DFT results

| formula | symmetry | functional | energy of mixing from V3Sn and Nb3Sn in the Pm-3n structure [meV/atom] |
|---|---|---|---|
| Nb₅VSn₂ | P4̄m2, No. 115 | GGA-PBE | 21.51 |